Computed values

Calculations on ZnRhTi2 in P4/mmm, No. 123 with r2SCAN yield a states at the Fermi level per eV per atom of its element (Ti 3d) of 1.04, a states at the Fermi level per eV per atom of its element (Rh 4d) of 0.74 and a states at the Fermi level per eV per atom of its element (Zn 3d) of 0.016.

With r2SCAN, we obtain for ScFeZn in Imma a states at the Fermi level per eV per atom of its element (Sc 3d) of 0.71, a states at the Fermi level per eV per atom of its element (Fe 3d) of 0.72 and a states at the Fermi level per eV per atom of its element (Zn 3d) of 0.015.

Calculations on epsilon-tetramanganese nitride with r2SCAN yield a states at the Fermi level per eV per atom of its element (Mn 3d) of 0.46 and a states at the Fermi level per eV per atom of its element (N 2p) of 0.045.

Calculations on Y3SnS2 in P-3m1 with r2SCAN yield a states at the Fermi level per eV per atom of its element (Y 4d) of 0.77, a states at the Fermi level per eV per atom of its element (Sn 5s) of 0.014, a states at the Fermi level per eV per atom of its element (Sn 5p) of 0.91 and a states at the Fermi level per eV per atom of its element (S 3p) of 0.086.

Calculations on Ga5Ca2Ge in Cmcm, No. 63 with r2SCAN yield a states at the Fermi level per eV per atom of its element (Ca 3d) of 0.24, a states at the Fermi level per eV per atom of its element (Ga 4s) of 0.053, a states at the Fermi level per eV per atom of its element (Ga 4p) of 0.21, a states at the Fermi level per eV per atom of its element (Ge 4s) of 0.045 and a states at the Fermi level per eV per atom of its element (Ge 4p) of 0.21.

With r2SCAN, we obtain for Pd8Ga2As in C2/m a states at the Fermi level per eV per atom of its element (Pd 4d) of 0.23, a states at the Fermi level per eV per atom of its element (Ga 4s) of 0.053, a states at the Fermi level per eV per atom of its element (Ga 4p) of 0.31, a states at the Fermi level per eV per atom of its element (As 4s) of 0.055 and a states at the Fermi level per eV per atom of its element (As 4p) of 0.39.

Calculations on Ga8AgCu2 in C2/m, No. 12 with r2SCAN yield a states at the Fermi level per eV per atom of its element (Cu 3d) of 0.11, a states at the Fermi level per eV per atom of its element (Ag 4d) of 0.056, a states at the Fermi level per eV per atom of its element (Ga 4s) of 0.10 and a states at the Fermi level per eV per atom of its element (Ga 4p) of 0.30.

With r2SCAN, we obtain for Nb4MoFe in P4/mmm a states at the Fermi level per eV per atom of its element (Nb 4d) of 0.62, a states at the Fermi level per eV per atom of its element (Mo 4d) of 0.41 and a states at the Fermi level per eV per atom of its element (Fe 3d) of 0.42.

Calculations on YPd5As in P4/mmm with r2SCAN yield a states at the Fermi level per eV per atom of its element (Y 4d) of 0.16, a states at the Fermi level per eV per atom of its element (Pd 4d) of 0.18, a states at the Fermi level per eV per atom of its element (As 4s) of 0.053 and a states at the Fermi level per eV per atom of its element (As 4p) of 0.46.

Calculations on Al12Pd6La in R-3m, No. 166 with r2SCAN yield a states at the Fermi level per eV per atom of its element (La 5d) of 0.71, a states at the Fermi level per eV per atom of its element (La 4f) of 0.23, a states at the Fermi level per eV per atom of its element (Pd 4d) of 0.14 and a states at the Fermi level per eV per atom of its element (Al 3p) of 0.25.

With r2SCAN, we obtain for Al2Ag8Mg in C2/m, No. 12 a states at the Fermi level per eV per atom of its element (Ag 4d) of 0.040 and a states at the Fermi level per eV per atom of its element (Al 3p) of 0.46.

With r2SCAN, we obtain for Ti2ZnB2 in Cmmm a states at the Fermi level per eV per atom of its element (Ti 3d) of 0.57, a states at the Fermi level per eV per atom of its element (Zn 3d) of 0.015 and a states at the Fermi level per eV per atom of its element (B 2p) of 0.082.